Calculated properties

1. BH₃/α-cristobalite SiO₂(101), surface groups: 2.4 OSiMe3 nm⁻² + 2.4 OH nm⁻², intact molecule, surface coverage 0.61 nm^-2: RPBE-D3//r2SCAN+rVV10 (remark: not checked against measurements; distant slab atoms move, so it may depend on the cell's size; one of several forms of this termination; counts from the monomer, though the vapour can be largely dimers; at best metastable, as a reacted form is lower in r2SCAN+rVV10) adsorption energy (negative if bound) -0.64 eV